1. CaSnN2 [I-42d], O substituting for N, 1 in 16: DFT-r2SCAN energy of substitution -1.99 eV